{"compound": "In2Al3N3P2", "space_group": "#160", "method": "r²SCAN+SOC", "N(E) within ~0.2 eV of EF [states/eV per atom]": 0.062}